Q: What does r2SCAN on rescaled PBEsol geometries give for a freestanding 0.23-nm-thick (111)-oriented thin film of cubic platinum (Pt) (Fm-3m) (1 monolayer, 300 K, transport along [10-1]) (remark: not checked against measurements)?
A: The G_ball/W is 7.90 G₀/nm, the Sharvin conductance per unit area is 2.69 ×10¹⁵ S/m², the ratio of ballistic conductance per cross-sectional area to that of the bulk is 1.32 and the conductivity relative to bulk at the same constant relaxation time is 1.93.

Task: estimate the BEEF-vdW on rev-vdW-DF2 geometries result for an ordered monolayer of the phosphonic acid C7H9O3P (R-PO(OH)2 → RPO3H* + H*, R = benzyl, H* on a surface anion) on bare wurtzite ZnO(10-10) (3.98 molecules per nm², 2 per cell) (remark: this kind of calculation missed its lab check; such changes were mostly too negative; protons moved, so the layer isn't quite the equation's product).
Answer: work function change upon coating (vacuum level shift, no band bending) 0.11 eV

Q: What does PBEsol ΔSCF on r2SCAN+rVV10 geometries give for an N atom (bonded to 3 C; one of 2 alike) of intact adsorbed 1,3-dimethylimidazol-2-ylidene on H/Si0.5Ge0.5(100)-(2×1) with two H per dimer, one on each atom (surface coverage 0.82 nm⁻²) (remark: not checked against measurements; one random arrangement of the alloy; at best metastable, as a reacted form is lower; a bond of the surface opens; less sure, as electrons probably drifted into a level that the hole pulls down)?
A: The core-level N 1s binding-energy shift (relative to N bonded to 3 C in gaseous IMe) is 0.56 eV.

Q: What does transition-state theory on rev-vdW-DF2//r2SCAN+rVV10 give for the reaction O-MoCl4* + BH3 → O-MoHCl3* + BH2Cl (ligand swap with a co-reactant; following O-H* + MoCl5 → O-MoCl4* + HCl; the grafted Mo is bonded to one O of the surface) on hydroxylated α-cristobalite SiO2(101) with 4.9 single silanols per nm² (lateral cell area of 1.63 nm²) (remark: not checked against measurements; the products lie above the transition state)?
A: The log rate (base 10, s⁻¹ per free site) with the gas at 1 Torr as the initial state, at 200 °C is 4.3, the log rate (base 10, s⁻¹ per free site) with the gas at 1 Torr as the initial state, at 300 °C is 4.0, the log rate (base 10, s⁻¹ per free site) with the gas at 1 Torr as the initial state, at 400 °C is 3.8, the log10 of the rate constant in s⁻¹ from the adsorbed state at 100 °C is 4.6, the log10 of the rate constant in s⁻¹ from the adsorbed state at 200 °C is 6.5 and the log10 of the rate constant in s⁻¹ from the adsorbed state at 300 °C is 7.8.

Task: estimate the HSE06 (relaxed in HSE06) result for a-In-Ga-Zn-O (In:Ga:Zn = 10:1:1) containing an F_i defect (fluoride site in the -1 state, F–cation distances 2.10 Å (Zn), 2.17 Å (In), 2.35 Å (In), EF at the CB edge, vs. ½F2) (remark: a learned potential made the glass; not checked against measurements; one site in one model).
Answer: formation energy of the defect in the -1 charge state -2.80 eV

Q: What does r2SCAN meta-GGA give for the Σ3 (110)/(114)[1-10] asymmetric tilt grain boundary in fluorite NiSi2 (remark: not checked against measurements)?
A: The EGB is 0.861 J m⁻² and the excess volume per area, ΔV/A is 0.33 angstrom.

Task: estimate the LAK on r2SCAN geometries result for an O atom (bonded to 1 In and 2 Zn; 3.39 Å from the defect) at an O vacancy (charge 0; the missing O was bonded to 1 In, 2 Ga and 1 Zn; nearest metals Ga at 1.5 Å, In at 1.9 Å, Zn at 2.0 Å, Ga at 2.4 Å and In at 3.2 Å) in amorphous In-Ga-Zn-O (In:Ga:Zn = 2:1:3) (remark: such values missed their lab check; a learned potential made the glass).
Answer: ¹⁷O C_Q 4.96 MHz

Task: estimate the harmonic transition-state theory on rev-vdW-DF2 result for the surface reaction CH3C(CH2)N_ads → CH3C(CH)N_ads + H_ads on single-crystal W(110) (remark: this method missed its lab check on barriers).
Answer: decadic logarithm of the forward rate coefficient in s⁻¹ at 200 °C 10.4, decadic logarithm of the forward rate coefficient in s⁻¹ at 300 °C 10.9, decadic logarithm of the forward rate coefficient in s⁻¹ at 400 °C 11.2 and lg(k_rev/s⁻¹) at 300 °C, site-normalised, unit coverages 5.2

Task: estimate the DFT (PBEsol) result for the band of the Si-Cl stretch of Cl bonded to Si (mixed with the motion of the slab's own bonds; one mode per cell) at the reacting site before the step Cl* + H* → HCl(g) (with one atom from each of two neighbouring top atoms that aren't dimerised (SiH-Cl and GeH-H); each site atom also has an outer H) on otherwise H-covered Si(001)-2×1 (2.4 nm² cell) (remark: not checked against measurements).
Answer: integrated IR absorption intensity per cell, polarised along the surface normal 21 km/mol

Q: What does r2SCAN+rVV10//rev-vdW-DF2 give for chain-C6 adsorbed on Ru(0001) (chain-C6: a chain of bare carbon atoms) (remark: the same calculation in rev-vdW-DF2 missed its lab check)?
A: The formation energy referenced to gas-phase CH4 and H2 is 9.84 eV.

Task: estimate the CCSD(T)//ωB97X-D3(BJ) result for the gas-phase reaction MoF6 + SiH(NH2)3 → MoHF5 + SiF(NH2)3 (second reactant: a molecular model of a hydride on nitride; surface modeled: silicon nitride) (remark: not checked against measurements).
Answer: ΔH_rxn at 298 K -58.7 kJ/mol

Task: estimate the PBE0-D3(BJ) result for the gas-phase reaction Al(iPr)3 → AlH(iPr)2 + propene.
Answer: modulus of the imaginary harmonic frequency of the transition structure 694 cm-1, TS C-H bond distance (cleaving bond) 1.712 angstrom, TS Al-C bond distance (cleaving bond) 2.148 angstrom and transition-state Al-H bond length (bond being formed) 1.676 angstrom